DFT results

r2SCAN run on Cu4ZnGe (Cmcm) finished: real relative permittivity (n² − k²) at 633 nm = -17, imaginary relative permittivity (2nk) at 633 nm = 15
r2SCAN run on MgAuZn (Cmcm) finished: real relative permittivity (n² − k²) at 633 nm = -10, imaginary relative permittivity (2nk) at 633 nm = 22
r2SCAN run on Pt6Ba2SiAs (R-3m) finished: real relative permittivity (n² − k²) at 633 nm = 4.2, imaginary relative permittivity (2nk) at 633 nm = 16
r2SCAN run on Sc2Ni3Ge (P63/mmc) finished: real relative permittivity (n² − k²) at 633 nm = -1.0, imaginary relative permittivity (2nk) at 633 nm = 22